First-principles data

| Compound | Space group | System | Method | Remark | Result |
|---|---|---|---|---|---|
| intermetallic Ta2Nb5 | C2/m | V_Nb⁰ center (next to 5 Nb and 3 Ta), 28-atom supercell | HSE | - | N(E) within ~0.4 eV of E_F 1.032 states/eV per atom |
| Sc15Mo3N16F2 | P1 | far pair | HSE | - | N(E) within ~0.4 eV of E_F 0.236 states/eV per atom |
| intermetallic MoRu5Al4 | P4/mmm | In_Al center (8-fold site), substituted fraction x = 1/16 | r²SCAN | - | N(E) within ~0.4 eV of E_F 0.670 states/eV per atom |
| intermetallic FeCo5Ga2 | I4/mmm | Fe_Ga⁰ center, 32-atom supercell | r²SCAN+rVV10 | - | N(E) within ~0.4 eV of E_F 0.600 states/eV per atom; near-E_F spin polarization -49.39 %; total spin moment per cell 47.69 μ_B; largest single-site spin moment (m_max) 3.071 μ_B |
| Pt2Ni3CuAl6 | Cm | - | LDA | - | N(E) within ~0.4 eV of E_F 0.310 states/eV per atom |
| manganese iron hafnium silicide MnFeHfSi2 | I-4m2 | - | MS1 | - | N(E) within ~0.4 eV of E_F 0.439 states/eV per atom; near-E_F spin polarization -2.46 %; largest single-site spin moment (m_max) 2.654 μ_B |
| tungsten phosphide WP4 | C2/c | - | r²SCAN+SOC | - | N(E) within ~0.4 eV of E_F 0.120 states/eV per atom |
| Zr3TiW2Si4 | Amm2 | - | GGA-PBEsol | - | N(E) within ~0.4 eV of E_F 0.406 states/eV per atom; arithmetic mean of the Voigt and Reuss shear moduli 120.6 GPa; E_VRH 297.1 GPa; maximum zone-centre vibrational frequency of the computational cell 478.3 cm⁻¹; ΔH_mix relative to Ti2WSi2 (P4/mbm) and Zr2WSi2 (P4/mbm) 18.76 meV atom⁻¹; ν_VRH 0.232 |
| Bi2SbTe4 | Imma | - | MVS | - | N(E) within ~0.4 eV of E_F 0.353 states/eV per atom |
| tungsten boride W2B | I4/mcm | - | v2-sregTM | - | N(E) within ~0.4 eV of E_F 0.534 states/eV per atom |
| intermetallic NbFe2Pd | P4/mmm | Nb_Fe⁰ center, 32-atom supercell | GGA-PBEsol | - | N(E) within ~0.4 eV of E_F 0.937 states/eV per atom; near-E_F spin polarization -38.55 %; total spin moment per cell 18.36 μ_B; largest single-site spin moment (m_max) 1.753 μ_B |
| Ca2Ag3Ga4Al | P-4m2 | neutral Al-on-Ca antisite, 30-atom cell | HSE | - | N(E) within ~0.4 eV of E_F 0.339 states/eV per atom |
| intermetallic Zr2NiAu3Al2 | P3m1 | Ti_Zr center (next to 6 Al, 7 Au and 1 Ni), Ti doping level: 12.5% | HSE | - | N(E) within ~0.4 eV of E_F 0.358 states/eV per atom |
| intermetallic Ni2Cu3Al3 | P-62m | Al_Ni⁰ center, 24-atom supercell | LDA | - | N(E) within ~0.4 eV of E_F 0.225 states/eV per atom |
| ZrCoNiIn | F-43m | - | LDA | - | N(E) within ~0.4 eV of E_F 0.842 states/eV per atom; near-E_F spin polarization -5.05 %; largest single-site spin moment (m_max) 0.370 μ_B |
| intermetallic CaMgY2 | P4mm | - | GGA-PBEsol | - | N(E) within ~0.4 eV of E_F 1.272 states/eV per atom |
| calcium platinum gold nitride Ca2PtAuN | P4/mmm | Pt_Au⁰ center, 30-atom supercell | HSE | - | N(E) within ~0.4 eV of E_F 0.344 states/eV per atom |
| iridium rhodium cobalt oxide IrRh2CoO8 | Cmmm | V_Rh⁰ center, 24-atom supercell | LDA | - | N(E) within ~0.4 eV of E_F 0.632 states/eV per atom; near-E_F spin polarization 0.11 %; largest single-site spin moment (m_max) 0.364 μ_B |
| ordered LaIn0.5Ga0.5 | P4/mmm | Zn_Ga center, substituted fraction x = 1/8 | r²SCAN | - | N(E) within ~0.4 eV of E_F 0.610 states/eV per atom |
| cubic NbC | - | Sb_Nb center, substituted fraction x = 1/16 | r²SCAN+SOC | - | N(E) within ~0.4 eV of E_F 0.339 states/eV per atom |
| ordered Sr0.5Ca0.5Ga2 | F-43m | V_Ca⁰ center, 48-atom supercell | GGA-PBEsol | doubtful | N(E) within ~0.4 eV of E_F 0.541 states/eV per atom |
| intermetallic Mg4IrNiIn2 | P-6m2 | Cd_Mg center (next to 3 In, 3 Ir, 4 Mg and 1 Ni), substituted fraction x = 1/16 | r²SCAN | - | N(E) within ~0.4 eV of E_F 0.443 states/eV per atom |
| Ba4ScBi3O12 | Im-3m | neutral Sc-on-Bi antisite, 40-atom cell | HSE | - | N(E) within ~0.4 eV of E_F 0.031 states/eV per atom |
| intermetallic Pt7In | Fm-3m | - | r²SCAN+SOC | - | N(E) within ~0.4 eV of E_F 0.931 states/eV per atom |